Simulation summary

4H-SiC, sulfur–nitrogen complex (S<sub>C</sub>–N<sub>i</sub>), 4H polytype, charge 0, spin 1/2, on the hexagonal site of C, about C1 symmetry, nucleus: C with 4 Si at 1.86 to 1.90 Å, 1.86 Å from the atom with the most spin; DFT-HSE06 (remark: this charge is never the stable one; rough, as it's sensitive to the k-mesh); smallest-magnitude principal component of the carbon-13 HFC tensor: 25.1 MHz; middle principal component of the carbon-13 HFC tensor (ordered by magnitude): 25.3 MHz; largest-magnitude principal value of the ¹³C hyperfine tensor: 31.3 MHz; core-polarization contribution to the ¹³C isotropic hyperfine coupling constant: -0.50 MHz
C (Fd-3m, no. 227), selenium at a substitutional site (SeC), charge -1, spin 1/2, about Cs symmetry, nucleus: C with 4 C at 1.52 to 1.56 Å, 2.56 Å from the atom with the most spin; DFT-HSE06 (remark: this charge is never the stable one; probably depends on the cell's size); smallest-magnitude principal component of the carbon-13 HFC tensor: 33.4 MHz; middle principal component of the carbon-13 HFC tensor (ordered by magnitude): 33.9 MHz; largest-magnitude principal value of the ¹³C hyperfine tensor: 35.3 MHz; core-polarization contribution to the ¹³C isotropic hyperfine coupling constant: 1.47 MHz